Calculated properties

When Mg₃CdS₃Se (Cm) is calculated with r²SCAN, the ρ is 3.091 g cm⁻³, the nearest-neighbor distance averaged over all atoms is 2.476 angstrom, the unit-cell edge length a is 15.03 angstrom, the cell length b is 4.111 angstrom, the cell parameter along the c axis is 7.096 angstrom and the angle between the a and c axes of the conventional cell is 118.0 deg. When Bi₂Se₂IBr (Pm) is calculated with r²SCAN+D3(BJ), the ρ is 6.367 g cm⁻³, the nearest-neighbor distance averaged over all atoms is 2.922 angstrom, the average nearest-neighbor distance around I (CN = 3) is 3.255 angstrom and the average nearest-neighbor distance around Br (CN = 3) is 3.097 angstrom. When Cs₃RbPd₂Se₄ (cesium rubidium palladium selenide) (C2) is calculated with r²SCAN, the ρ is 5.260 g cm⁻³, the nearest-neighbor distance averaged over all atoms is 2.945 angstrom, the unit-cell edge length a is 8.749 angstrom, the cell length b is 10.59 angstrom, the cell parameter along the c axis is 7.692 angstrom and the angle between the a and c axes of the conventional cell is 116.2 deg. We ran GGA-PBEsol on YZrAu2Ge2 (P3m1) and found that its ρ is 10.37 g cm⁻³, its nearest-neighbor distance averaged over all atoms is 2.691 angstrom, its unit-cell edge length a is 4.396 angstrom, its cell parameter along the c axis is 6.882 angstrom and its mean bond length between the Zr site and its 14 nearest neighbours is 3.083 angstrom. When BaAlGaO₄ (barium aluminum gallium oxide) (Cc) is calculated with r²SCAN, the ρ is 4.620 g cm⁻³, the nearest-neighbor distance averaged over all atoms is 1.901 angstrom, the unit-cell edge length a is 5.244 angstrom, the cell length b is 9.233 angstrom, the cell parameter along the c axis is 8.851 angstrom and the angle between the a and c axes of the conventional cell is 90.06 deg. When CaHfPt₂ intermetallic (P4/mmm) is calculated with r²SCAN, the ρ is 12.65 g cm⁻³, the nearest-neighbor distance averaged over all atoms is 2.880 angstrom, the unit-cell edge length a is 3.333 angstrom, the cell parameter along the c axis is 7.191 angstrom and the mean bond length between the Pt site and its 5 nearest neighbours is 2.823 angstrom. When ZnAl₄Sb₄S (R3m) is calculated with HSE, the ρ is 4.155 g cm⁻³, the nearest-neighbor distance averaged over all atoms is 2.562 angstrom, the unit-cell edge length a is 4.298 angstrom, the cell parameter along the c axis is 51.90 angstrom and the mean bond length between the Zn site and its 4 nearest neighbours is 2.593 angstrom. When Rh₂CuIn₃ intermetallic (Cmmm) is calculated with r²SCAN, the ρ is 10.27 g cm⁻³, the nearest-neighbor distance averaged over all atoms is 2.756 angstrom, the unit-cell edge length a is 4.557 angstrom, the cell length b is 13.87 angstrom, the cell parameter along the c axis is 3.143 angstrom and the mean bond length between the In site and its 8 nearest neighbours is 2.782 angstrom.